[HSE06] CaNbO3(OH) (P21, monoclinic): computed smallest valence-to-conduction band separation at the same k-point = 4.57 eV
[HSE06] Rb2SbF5 (Cmcm, orthorhombic): computed smallest valence-to-conduction band separation at the same k-point = 6.24 eV
[HSE06] LiGeBr3 (P1): computed smallest valence-to-conduction band separation at the same k-point = 3.18 eV
[r²SCAN] TiPN3 (Cc, monoclinic): computed smallest valence-to-conduction band separation at the same k-point = 2.00 eV
[HSE06] Cd(BH4)2 (P-4n2, tetragonal): computed smallest valence-to-conduction band separation at the same k-point = 5.26 eV
[HSE06] rock-salt LiCl (Fm-3m): computed smallest valence-to-conduction band separation at the same k-point = 7.90 eV [experimental value: band gap 9.5 eV (approximate, exciton absorption not clearly separated, optical absorption)]
[HSE06] MoO2Cl2 (Fmm2, orthorhombic): computed smallest valence-to-conduction band separation at the same k-point = 3.36 eV
[HSE06] Cs2TiO2F2 (Fmm2, orthorhombic): computed smallest valence-to-conduction band separation at the same k-point = 5.33 eV